Computed values

formula; system; theory; remark; E_act vs. separately adsorbed reactants [eV]
reaction Ir(C2H4)2(Cp)* + O* → Ir(C2H4)2* + cyclo[CH(O)CHCHCHCH]* on Ir(111) precovered with 5.0 O per nm²; 1.61 nm² cell; r2SCAN+rVV10//rev-vdW-DF2; "the same calculation in rev-vdW-DF2 missed its lab check on clean surfaces' barriers; the path may rise further; only an estimate, as no saddle converged"; 1.61
the reaction Rh(CH2CHCH2)3* + O* → Rh(CH2CHCH2)2(CH2CHCH)* + OH* on Rh(111); -; r2SCAN+rVV10//rev-vdW-DF2; "the same calculation in rev-vdW-DF2 missed its lab check; a lower path, on which other bonds change too, may exist; the barrier may be far too high, as the path may not begin at the reactant's lowest pose; the slab's lower magnetic state isn't used"; 1.44